First-principles data

Zn5O4F2 (space group Amm2) was studied in HSE06, where its calculated bandgap equals 2.89 eV. Within HSE06, CuAu-ordered Ga₀.₅Al₀.₅N is found to have a calculated bandgap of 4.17 eV. Within r²SCANh, triclinic ordered Mg₀.₅Zn₀.₅In₂GeN₄ (space group P1, No. 1) is found to have a calculated bandgap of 1.73 eV. trigonal MgMo₂(OH)Te₄Br (space group P3m1, No. 156) was studied in HSE06+D3, where its calculated bandgap equals 0.78 eV.